Within r²SCAN, interstitial Be in amorphous SiO2 (charge +2, mean over cells' lowest sites) (remark: this method missed its lab check; a learned potential made the glass) is found to have a nearest-neighbor distance of Be of 1.59 Å.